Computed values

With r2SCAN+D3(BJ)-ATM, we obtain for Sn substituting for S in CuCNS in P63mc (1 in 8) a calculated gap between filled and empty levels of 0.000 eV.
With rev-vdW-DF2+U, we obtain for Y3MoO6 in R-3 a calculated gap between filled and empty levels of 2.373 eV.
Calculations on neutral V_{Bi} (site 2 of 3) in Ba5Bi3O in Fmmm, #69 (36-atom cell) with DFT (PBEsol) (remark: doubtful: a missing or small moment may come from starting with too little spin, or none) yield a calculated gap between filled and empty levels of 0.000 eV.
With DFT-LDA, we obtain for Na2Li2RuO4 in C2/m, #12 (remark: not the ground state) a calculated gap between filled and empty levels of 0.023 eV.
Calculations on neutral N_{P} (site 1 of 4) in Al6NP4As in Pm, #6 (24-atom cell) with DFT-LDA yield a calculated gap between filled and empty levels of 0.098 eV.
With r2SCAN meta-GGA, we obtain for neutral Pt_{Ag} in Pt2AgSe4 in P2/m, #10 (28-atom cell) a calculated gap between filled and empty levels of 0.000 eV.
With HSE06 hybrid DFT, we obtain for a vanadium substitutional on molybdenum in MoPO4 in Cmcm, #63 (1 in 8) (remark: not the ground state) a calculated gap between filled and empty levels of 1.887 eV, a net spin moment of the cell of 23 μB and a largest spin moment on one atom of 1.996 μB.
Calculations on InGaP2 in R-3m, #166 with DFT-LDA yield a calculated gap between filled and empty levels of 0.000 eV.
With HSE06+D3(BJ), we obtain for In_{Mo} (next to 3 S and 3 Se) in W2Mo2S5Se3 in Cm, #8 (1 in 4) a calculated gap between filled and empty levels of 0.000 eV, a net spin moment of the cell of 1 μB and a largest spin moment on one atom of 0.180 μB.
With HSE06 hybrid DFT, we obtain for Bi_{Se} in Mg2SeTe in R3m, #160 (1 in 16) a calculated gap between filled and empty levels of 1.231 eV, a net spin moment of the cell of 1 μB and a largest spin moment on one atom of 0.331 μB.
With HSE06 hybrid DFT, we obtain for Y8CGe3Te4 in R-3m, #166 a calculated gap between filled and empty levels of 0.000 eV.
With r2SCAN+D3(BJ), we obtain for neutral V_{Ga} (site 4 of 6) in Ga3NPAs in P3m1, #156 (36-atom cell) a calculated gap between filled and empty levels of 0.000 eV.
Calculations on BiSb11Te12 in P-3m1, #164 (middle pair) with HSE06+D3(BJ) (remark: doubtful: the k-points may have missed a band edge, or a crossing of bands) yield a calculated gap between filled and empty levels of 0.041 eV.
With DFT-LDA, we obtain for Ru_{Ta} in M'-yttrium orthotantalate (1 in 4) a calculated gap between filled and empty levels of 0.269 eV.
With HSE06 hybrid DFT, we obtain for neutral H_{i} in MgCu2O4 in I41/amd, #141 (28-atom cell) a calculated gap between filled and empty levels of 0.793 eV, a net spin moment of the cell of 1 μB and a largest spin moment on one atom of 0.701 μB.
With PBE0, we obtain for Ga_{Zn} (site 6 of 6) in CdZn3S2Te2 in Cm, #8 (1 in 12) a calculated gap between filled and empty levels of 0.000 eV.
With r2SCAN+rVV10, we obtain for Hg4Zn2Se3Te3 in P3m1, #156 a calculated gap between filled and empty levels of 0.000 eV.
Calculations on a neutral Se vacancy in Pb2Sn2SeTe3 in R-3m (32-atom cell) with DFT (PBEsol) yield a calculated gap between filled and empty levels of 0.000 eV.
With HSE06 hybrid DFT, we obtain for Br_{S} (site 2 of 6) in PbSnS2 in P1, #1 (1 in 12) a calculated gap between filled and empty levels of 0.000 eV.
With DFT (PBEsol), we obtain for P substituting for Ge (site 5 of 5) in Ge13Si in R3 (1 in 52) a calculated gap between filled and empty levels of 0.000 eV.
With DFT (PBEsol), we obtain for Pb_{Bi} in MnBiNbO5 in P1, #1 (1 in 4) a calculated gap between filled and empty levels of 0.386 eV.
With DD-PBE0, we obtain for Ta_{Hf} in vacancy-ordered double perovskite rubidium hexachlorohafnate in Fm-3m, #225 (1 in 4) a calculated gap between filled and empty levels of 3.347 eV, a net spin moment of the cell of 1 μB and a largest spin moment on one atom of 0.747 μB.
Calculations on As substituting for Zn in Cu2ZnGeTe4 in I-42m (1 in 4) with SCAN+rVV10 yield a calculated gap between filled and empty levels of 0.000 eV.
With rev-vdW-DF2, we obtain for Ag_{Cu} in CuHg2GaTe4 in I-42m, #121 (1 in 4) a calculated gap between filled and empty levels of 0.000 eV.